{"compound": "SiH4 adsorption on CoSi(100) terminated by both Co and Si, bearing 1.9 preadsorbed ethylcyclopentadienyl ligands per nm²", "system": "supercell area of 1.56 nm²", "method": "rev-vdW-DF2", "remark": "it may split as it lands", "shortest Si-Co distance (adsorbate Si, surface Co) [angstrom]": 2.31, "shortest H-Co distance (adsorbate H, surface Co) [angstrom]": 1.51, "longest Si–H bond in the adsorbed species [angstrom]": 1.87}